Task: estimate the PBE0@PBE result for the (0001) surface of CO2 in P3121 (4.6 Å film).
Answer: electron affinity 2.5 eV

Q: What does rev-vdW-DF2 give for a 2D sheet of Hf1 S3?
A: The electron affinity is 5.0 eV.

Task: estimate the LAK result for C1 N2 Ta3 in R32, no. 155.
Answer: heat of formation -0.9 eV atom⁻¹

Q: What does LDA give for the (110) surface of 3C-SiC in F-43m (6.1 Å film, hydrogen-capped)?
A: The electron affinity is 3.0 eV.

Task: estimate the optB88-vdW result for the (010) surface of MnP-type PdGe in Pnma (3.6 Å film) (remark: doubtful: it includes the strain energy of another functional's geometry).
Answer: specific surface energy 1.0 J/m²

Task: estimate the SevenNet-0 (machine-learned potential) result for a neutral vacancy on the S sublattice (2-fold site) in S3 Sb2 in C2/m, no. 12 (supercell of 30 atoms, under antimony-rich conditions) (remark: doubtful: it includes the strain energy of another functional's geometry).
Answer: defect formation energy 0.4 eV

Task: estimate the LAK result for a sheet of WMoSe4 in Pmmn (2 layers).
Answer: electron affinity 3.8 eV

Task: estimate the PBE result for the (001) surface of Co2 Ge3 Hf3 in Cmcm, no. 63 (film thickness 6.6 Å).
Answer: work function 4.5 eV

Task: estimate the LDA+SOC result for a 2D sheet of Bi1 S1 Sb1 Te2 in R3m, no. 160 (2-layer) (remark: doubtful).
Answer: ionization energy 5.1 eV

Q: What does LDA give for a 2D sheet of Br1 Ge2 N1 in Pmn21, no. 31 (2-layer)?
A: The calculated direct gap Eg,dir is 0.992 eV.

Task: estimate the PBE result for the (110) surface of Cs2 F6 Fe1 Tl1 in Fm-3m, no. 225 (film thickness 13.3 Å).
Answer: net spin moment 0.5 μ_B/atom

Q: What does r2SCAN give for Fe4NiPd3B8 in Cm?
A: The formation energy referenced to the Pmn21 phases of FeNiB2 and FePdB2 is 21.25 meV per atom.

Task: estimate the LDA result for Br1 P1 Pt1 in P3m1, no. 156 (remark: doubtful: it includes the strain energy of another functional's geometry).
Answer: heat of formation -0.4 eV atom⁻¹

Task: estimate the MACE-MPA-0 (machine-learned potential) result for a neutral Li vacancy in LiC in Immm (32-atom cell, Li-rich).
Answer: defect formation energy 2.2 eV

Q: What does PBEsol give for Ca1 O6 Pb1 Ti1 Zr1 in I-4, no. 82?
A: The hole effective mass (harmonic mean over directions) is 1.341 m₀.

Task: estimate the PBE+D3(BJ) result for neutral interstitial H in Hf1 S2 Se2 Ti1 in P-3m1, no. 164 (supercell of 24 atoms).
Answer: largest displacement magnitude among host-lattice atoms 0.129 Å

Task: estimate the PET-OMat-S (machine-learned potential) result for Co2 Ni2 Pd3 Pt1 in Amm2, no. 38.
Answer: isotropic shear modulus μ (Hill approximation) 80.17 GPa, VRH Young's modulus 206.1 GPa, ω_max(Γ) of the simulation cell 243.2 cm⁻¹, formation energy referenced to the Cmmm phases of CoPt2Ni and CoPd2Ni -6.270 meV per atom, isotropic Poisson ratio (VRH) 0.286 and polycrystalline longitudinal elastic wave velocity vl 4.770 km s⁻¹

Task: estimate the PET-MAD-S 1.6 (machine-learned potential) result for Ca4 Hf3 Te12 Zr1 in P-1, no. 2.
Answer: isotropic shear modulus μ (Hill approximation) 23.34 GPa, VRH Young's modulus 59.63 GPa, ω_max(Γ) of the simulation cell 200.4 cm⁻¹ and formation energy referenced to the Pnma phases of CaHfTe3 and CaZrTe3 -0.222 meV per atom

Task: estimate the PBEsol result for Pb2TeS in P4/mmm.
Answer: heat of formation -0.4 eV atom⁻¹

Q: What does PBE give for the (110) surface of galena (PbS) in Fm-3m, no. 225 (film thickness 6.3 Å) (remark: doubtful: it includes the strain energy of another functional's geometry)?
A: The specific surface energy is 0.6 J/m².

Q: What does PBE give for Al3 As3 In1 Sb1 in R3m, no. 160?
A: The isotropic shear modulus μ (Hill approximation) is 32.40 GPa, the VRH Young's modulus is 81.80 GPa, the ω_max(Γ) of the simulation cell is 349.2 cm⁻¹ and the formation energy referenced to the P-43m phases of Al3InSb4 and Al3InAs4 is 24.66 meV per atom.

Q: What does GLLB-SC give for ordered Cd0.8Zn0.2Te in Imm2, no. 44?
A: The calculated direct gap Eg,dir is 1.301 eV.
As measured, Cd0.8Zn0.2Te (alloy, F-43m) has an optical gap of 1.57 eV (300 K, transmission cut-on energy, optical transmission).

Task: estimate the PBEsol result for the (110) surface of TiNbGe4 in F222 (4.3 Å film).
Answer: specific surface energy 1.3 J/m²

Task: estimate the HSE06+D3(BJ) result for the (100) surface of Al1 N6 Sc5 in C2/m, no. 12 (film thickness 6.6 Å).
Answer: calculated bandgap 1.5 eV